LiBiCdCl<sub>6</sub> [R3]; r²SCAN+rVV10; density 3.98 g/cc; crystal binding energy relative to isolated atoms 2.97 eV/atom
Re<sub>47</sub>Pb [P-62m]; r2SCAN; density 20.88 g/cc; energy relative to competing phases 62 meV per atom; electronic density of states at the Fermi level N(E<sub>F</sub>) 0.77 per eV per atom
CsRu<sub>2</sub>As<sub>2</sub> [I4/mmm]; PBE; density 6.49 g/cc; crystal binding energy relative to isolated atoms 4.42 eV/atom; electronic density of states at the Fermi level N(E<sub>F</sub>) 0.60 per eV per atom
CaMg2Al20 [Cmcm]; r2SCAN; density 2.55 g/cc; energy relative to competing phases 58 meV per atom; crystal binding energy relative to isolated atoms 3.35 eV/atom; electronic density of states at the Fermi level N(E<sub>F</sub>) 0.38 per eV per atom
BaSrSi<sub>2</sub>O<sub>6</sub> [P2<sub>1</sub>]; r2SCAN; density 4.13 g/cc; energy relative to competing phases 36 meV per atom; crystal binding energy relative to isolated atoms 6.24 eV/atom
GdOI [P4/nmm]; r²SCAN+rVV10; density 6.90 g/cc; energy relative to competing phases -192 meV per atom; crystal binding energy relative to isolated atoms 5.86 eV/atom
CsPt<sub>4</sub>P<sub>3</sub> [P4/mmm]; r²SCAN+rVV10; density 10.38 g/cc; energy relative to competing phases 143 meV per atom; crystal binding energy relative to isolated atoms 4.96 eV/atom; electronic density of states at the Fermi level N(E<sub>F</sub>) 0.59 per eV per atom
Fe<sub>2</sub>Co<sub>3</sub>Al<sub>5</sub> [R-3m]; r2SCAN; density 6.17 g/cc; energy relative to competing phases 39 meV per atom; crystal binding energy relative to isolated atoms 4.53 eV/atom; electronic density of states at the Fermi level N(E<sub>F</sub>) 0.36 per eV per atom
NiRh2Ir [P4mm]; r2SCAN; density 14.48 g/cc; energy relative to competing phases 41 meV per atom; crystal binding energy relative to isolated atoms 5.64 eV/atom; electronic density of states at the Fermi level N(E<sub>F</sub>) 1.04 per eV per atom
PbSiTeO<sub>6</sub> [P312]; r²SCAN+rVV10; density 6.54 g/cc; energy relative to competing phases 38 meV per atom; crystal binding energy relative to isolated atoms 4.88 eV/atom
LuBi3(AsO4)4 [P-4m2]; r2SCAN; density 6.80 g/cc; energy relative to competing phases 23 meV per atom; crystal binding energy relative to isolated atoms 4.53 eV/atom
rock-salt caesium bromide [Fm-3m]; r2SCAN; density 3.61 g/cc; energy relative to competing phases 6 meV per atom; crystal binding energy relative to isolated atoms 3.03 eV/atom; vs measured: CsBr (Pm-3m): density = 4.44 g/cm³ (Tl-activated scintillator), cohesive energy = 141.9 kcal/mol, or 3.077 eV per atom
Tm<sub>5</sub>Pd<sub>2</sub>Tl [Cmcm]; r2SCAN; density 10.68 g/cc; energy relative to competing phases 76 meV per atom; electronic density of states at the Fermi level N(E<sub>F</sub>) 0.99 per eV per atom
CuSiBSe<sub>4</sub> [I-4]; r2SCAN; density 4.96 g/cc; energy relative to competing phases 108 meV per atom; crystal binding energy relative to isolated atoms 3.80 eV/atom
LaAl<sub>2</sub>Ge<sub>2</sub> [P-3m1]; r2SCAN; density 4.99 g/cc; crystal binding energy relative to isolated atoms 4.32 eV/atom; electronic density of states at the Fermi level N(E<sub>F</sub>) 0.35 per eV per atom
inverse spinel dimagnesium titanate [Imma]; r2SCAN; density 3.56 g/cc; energy relative to competing phases 26 meV per atom; crystal binding energy relative to isolated atoms 5.92 eV/atom; vs measured: Mg2TiO4 (Fd-3m): density = 3.52 g/cm³ (single crystal, synthetic octahedral crystals, specific gravity)
NiRhSi [P-62m]; r2SCAN; density 8.77 g/cc; energy relative to competing phases 37 meV per atom; crystal binding energy relative to isolated atoms 5.59 eV/atom; electronic density of states at the Fermi level N(E<sub>F</sub>) 0.45 per eV per atom
CaMo<sub>2</sub>Si<sub>2</sub>C [P4/mmm]; PBE; density 5.19 g/cc; energy relative to competing phases 69 meV per atom; crystal binding energy relative to isolated atoms 5.55 eV/atom; electronic density of states at the Fermi level N(E<sub>F</sub>) 0.48 per eV per atom
K<sub>2</sub>BaTe<sub>2</sub> [Pnma]; r²SCAN+rVV10; density 3.67 g/cc; energy relative to competing phases 77 meV per atom; crystal binding energy relative to isolated atoms 3.31 eV/atom
BaNi<sub>2</sub>Si<sub>2</sub> [I4/mmm]; r2SCAN; density 5.31 g/cc; energy relative to competing phases 77 meV per atom; crystal binding energy relative to isolated atoms 4.65 eV/atom; electronic density of states at the Fermi level N(E<sub>F</sub>) 0.47 per eV per atom
La2O2(SO4) [C2/c]; r2SCAN; density 5.44 g/cc; energy relative to competing phases -121 meV per atom; crystal binding energy relative to isolated atoms 6.05 eV/atom; vs measured: density = 5.58 g/cm³ (X-ray density)
SrCa<sub>2</sub>Sb<sub>2</sub> [Pnma]; r2SCAN; density 3.98 g/cc; energy relative to competing phases 48 meV per atom; crystal binding energy relative to isolated atoms 3.42 eV/atom
Lu<sub>2</sub>Rh<sub>3</sub>Ge<sub>5</sub> [C2/c], spin-paired calculation; r2SCAN; density 9.80 g/cc; crystal binding energy relative to isolated atoms 5.18 eV/atom; electronic density of states at the Fermi level N(E<sub>F</sub>) 0.44 per eV per atom
SrPdPb [Pnma]; r2SCAN; density 8.53 g/cc; crystal binding energy relative to isolated atoms 3.58 eV/atom; electronic density of states at the Fermi level N(E<sub>F</sub>) 0.43 per eV per atom